Computed values

formula	case	method	remark	result
ZnO(10-10) (wurtzite, clean surface)	C atom (in CH3Al; bonded to 3 H and Al) of the adsorbed product of the step AlMe2* → AlMe* + Me* (earlier: AlMe3 monomer dissociates at its bond to Me), areal coverage of 0.75 per square nanometer	r2SCAN on r2SCAN+rVV10 geometries	the product may have lower forms	Q<sub>Bader</sub> of C (ground state) -0.69 e; final-state partial charge on C from Bader analysis, including the charge of the core hole -1.34 e; Bader electrons gained by the adsorbate upon core-hole creation (overestimates the charge transfer) 0.17
amorphous multicomponent oxide with In, Ga and Zn cations in a mole ratio of 3:2:1	O atom (bonded to 2 In, 1 Ga and 1 Zn; to 1 In, 1 Ga and 1 Zn without the defect; 3.34 Å from the defect) at an O vacancy (charge +2; the missing O was bonded to 1 In and 2 Ga; nearest metals Ga at 1.7 Å, In at 2.3 Å, Ga at 2.9 Å, Ga at 3.0 Å and In at 3.5 Å)	r²SCAN	such values missed their lab check; a learned potential made the glass	¹⁷O quadrupole coupling constant (C_Q) 2.62 MHz; quadrupolar asymmetry parameter η<sub>Q</sub> 0.57